First-principles data

Calculations on an InBO$_3$(10$\bar{1}$4)/Sr$_4$As$_2$O(001) heterostructure with r2SCAN+rVV10 with HSE06 band edges yield an E$_v$(film) - E$_v$(substrate) of -2.86 eV and an E$_c$(film) - E$_c$(substrate) of 0.151 eV. With r2SCAN+rVV10 with HSE06 band edges, we obtain for Fm-3m HfO2(110) on Pnma MoO3(100) an E$_v$(film) - E$_v$(substrate) of 2.19 eV and an E$_c$(film) - E$_c$(substrate) of 4.42 eV. Calculations on the GaAs$_{0.8125}$Sb$_{0.1875}$–Al$_{0.25}$Ga$_{0.75}$As$_{0.5625}$Sb$_{0.4375}$ heterointerface, coherently strained to (001)-oriented GaAs with HSE06 + SOC yield an E$_c$(second layer) - E$_c$(first layer) of 0.309 eV, an E$_v$(first layer) - E$_v$(second layer) of -0.172 eV, a computed band gap of the first layer of 0.989 eV and a computed band gap of the second layer of 1.13 eV. Calculations on SrTiO$_3$(110) with an Ag$_2$BaS$_2$(0001) overlayer with r2SCAN+rVV10 yield an interfacial work of separation of 0.620 J/m^2, a minimum distance across the interface d$_{min}$ of 2.27 Å and an interface dipole of 0.183 eV. With r2SCAN+rVV10 with HSE06 band edges, we obtain for a Ca(100)/ZrSe$_3$(001) stack (remark: this method failed a lab check: a barrier's change between two metals on one substrate) an n-type Schottky barrier of -0.00324 eV and a p-type Schottky barrier of 0.950 eV. Calculations on Bi$_2$TeO$_5$(100) with a TiGa$_3$(001) overlayer with r2SCAN+rVV10 yield a minimum distance across the interface d$_{min}$ of 1.88 Å and an interface dipole of 0.734 eV. With r2SCAN+rVV10, we obtain for NaLuS$_2$(0001) with a Zr(0001) overlayer, coincidence cell 3 a minimum distance across the interface d$_{min}$ of 3.12 Å and an interface dipole of 2.09 eV. Calculations on a BaO$_2$(110)/rhombohedral Al$_2$O$_3$(01$\bar{1}$2) heterostructure with r2SCAN+rVV10 with HSE06 band edges yield an E$_v$(film) - E$_v$(substrate) of 1.24 eV and an E$_c$(film) - E$_c$(substrate) of -3.10 eV. With r2SCAN+rVV10, we obtain for P63/mcm Ti5Si3(10-10) on Fm-3m TiC(100) an interfacial work of separation of 3.66 J/m^2, a minimum distance across the interface d$_{min}$ of 2.03 Å and a contact potential difference of -0.856 eV. With r2SCAN+rVV10 with HSE06 band edges, we obtain for a NaN$_3$(11$\bar{2}$0)/CuGaS$_2$(101) heterostructure, coincidence cell 2 an E$_v$(film) - E$_v$(substrate) of -1.17 eV and an E$_c$(film) - E$_c$(substrate) of 1.88 eV. With r2SCAN+rVV10, we obtain for 1L-WSSe/1L-ZrSeS an interface binding energy of 15.7 meV/Å^2, a d$_{interlayer}$ of 3.46 Å and an interface dipole of -0.0914 eV. Calculations on a Nb$_3$Se$_4$(10$\bar{1}$0)/InGaAs$_2$(100) [zincblende (110)] stack with r2SCAN+rVV10 with HSE06 band edges (remark: this method failed a lab check: a barrier's change between two metals on one substrate) yield an n-type Schottky barrier of 0.199 eV and a p-type Schottky barrier of 0.360 eV. With r2SCAN+rVV10, we obtain for α-W(100) with a BaAg$_5$(10$\bar{1}$0) overlayer an interfacial work of separation of 2.98 J/m^2, a minimum distance across the interface d$_{min}$ of 2.67 Å and a contact potential difference of -0.316 eV. With r2SCAN+rVV10 with HSE06 band edges, we obtain for an Ag(100)/ZnF$_2$(110) stack (remark: this method failed a lab check: a barrier's change between two metals on one substrate) an n-type Schottky barrier of 0.909 eV and a p-type Schottky barrier of 5.24 eV. With r2SCAN+rVV10, we obtain for I-42m V3S(110) on P63/mmc Er(10-11) an interfacial work of separation of 2.53 J/m^2, a minimum distance across the interface d$_{min}$ of 2.64 Å and a contact potential difference of 0.786 eV. Calculations on monolayer WSSe (Se side down) on Mo(100) with r2SCAN+rVV10 with HSE06 band edges (remark: this method failed a lab check: a barrier's change between two contacts, against spectra) yield an n-type Schottky barrier of 0.791 eV and a p-type Schottky barrier of 1.14 eV. Calculations on WSe$_2$(0001) with a LaFeO$_3$(110) overlayer with r2SCAN+rVV10 yield an interfacial work of separation of 0.369 J/m^2, a minimum distance across the interface d$_{min}$ of 3.14 Å and an interface dipole of -0.0507 eV. Calculations on the Ba$_{0.5}$Ca$_{0.5}$Hf$_{0.25}$Sn$_{0.75}$O$_3$–La$_{0.5}$Y$_{0.5}$ScO$_3$ heterointerface, coherently strained to (001)-oriented Ba$_{0.5}$Pb$_{0.5}$TiO$_3$ with a dielectric-dependent hybrid + SOC (remark: this method failed a lab check: barrier for electrons) yield an E$_c$(second layer) - E$_c$(first layer) of 1.86 eV. With r2SCAN+rVV10 with HSE06 band edges, we obtain for a SrS(100)/GdVO$_4$(110) heterostructure (remark: 4f levels left out) an E$_v$(film) - E$_v$(substrate) of 2.58 eV and an E$_c$(film) - E$_c$(substrate) of 1.54 eV. Calculations on a-Al$_{0.7}$La$_{0.3}$O$_{0.91}$N$_{0.39}$ on a GaN substrate with r2SCAN with hybrid band edges (remark: a learned potential made the glass) yield a valence-edge offset (barrier for holes) of -0.162 eV. Calculations on 1L-Bi$_2$Te$_2$Se/1L-MoSe$_2$ with r2SCAN+rVV10 with HSE06 band edges (remark: this method failed a lab check: barrier for holes) yield an E$_v$(bottom layer) - E$_v$(top layer) of 0.0354 eV. Calculations on GeSe(100) with a SiSe$_2$(110) overlayer with r2SCAN+rVV10 yield an interfacial work of separation of 0.201 J/m^2, a minimum distance across the interface d$_{min}$ of 3.35 Å and an interface dipole of -0.155 eV. Calculations on F-43m CdTe(110) on P4/nmm BiOBr(001) with r2SCAN+rVV10 yield an interfacial work of separation of 0.181 J/m^2, a minimum distance across the interface d$_{min}$ of 3.71 Å and an interface dipole of -0.104 eV. Calculations on the 1L MoSSe (Se side down)/Mo(111) interface with r2SCAN+rVV10 with HSE06 band edges (remark: this method failed a lab check: a barrier's change between two contacts, against spectra) yield an n-type Schottky barrier of 0.747 eV and a p-type Schottky barrier of 1.20 eV.